Calculated properties

With PBEsol, we obtain for Si: the Si(001) surface with 1 As, 1 Si and 2 H added, structure eef83c an energy relative to the initial configuration of -2.17 eV.